BiAlO3 (Pcca), (001) surface, 4.9 Å film
functional: HSE06
theoretical bandgap energy: 3.62 eV

Ta2Pd9Ni (P4/mmm), neutral Ta-on-Ni antisite, 48-atom cell
functional: PBEsol
near-Fermi-level density of states (DOS, window half-width ≈ 0.4 eV): 0.718 states/eV per atom
spin polarization near E_F: -25.46 %
total spin magnetic moment of the cell: 1.764 μB
maximum spin magnetic moment on a single atom: 0.547 μB

triclinic LiLa4Ti3O12 (P-1), neutral La on the Ti site (LaTi) (site 2 of 3), 40-atom simulation cell
functional: PBEsol
near-Fermi-level density of states (DOS, window half-width ≈ 0.4 eV): 0.175 states/eV per atom
maximum spin magnetic moment on a single atom: 0.000 μB

monoclinic ordered Hf0.75Ti0.25O2 (Pm), Nb-on-Hf substitution (NbHf) (site 3 of 3), 1 out of 12
functional: r2SCAN
total spin magnetic moment of the cell: 1 μB
maximum spin magnetic moment on a single atom: 0.486 μB

MgHgTe2 (C2/c), Se substituting for Te, 1 in 16
functional: PBE0
theoretical largest E_g near the Fermi energy: 2.775 eV
theoretical energy gap between occupied and unoccupied states: 2.775 eV

tetragonal Sc3Au2Cu (110) surface (P4/mmm), film thickness 9.4 Å
functional: HSE12s
electron work function: 3.72 eV

orthorhombic Mo3CoNi2Si3 (100) surface (Imm2), film thickness 7.4 Å
functional: BEEF-vdW
near-Fermi-level density of states (DOS, window half-width ≈ 0.2 eV): 0.851 states/eV per atom

tetragonal ZrAg4 (110) surface (I4/m), film thickness 13.9 Å
functional: r2SCAN
surface energy per unit area: 1.28 J/m²

W3ReS4Se4 (Pmm2), Te substituting for Se (site 2 of 2), 1 in 8
functional: optB88-vdW
near-Fermi-level density of states (DOS, window half-width ≈ 0.4 eV): 0.234 states/eV per atom
total spin magnetic moment of the cell: 0.001 μB
maximum spin magnetic moment on a single atom: 0.002 μB

wurtz-stannite Ag2CdSnS4
functional: GW (G₀W₀@r2SCAN)
theoretical largest E_g near the Fermi energy: 1.000 eV
theoretical energy gap between occupied and unoccupied states: 1.000 eV

hexagonal Hf6RuGa2 (P-62m), neutral vacant Hf site (VHf) (14-fold site), 27-atom simulation cell
functional: PBEsol
near-Fermi-level density of states (DOS, window half-width ≈ 0.4 eV): 0.925 states/eV per atom

Sc2Cu2In (P4/mbm)
functional: r2SCAN
remark: doubtful: the k-mesh, or the interpolation on it, may be too coarse
near-Fermi-level density of states (DOS, window half-width ≈ 0.4 eV): 0.649 states/eV per atom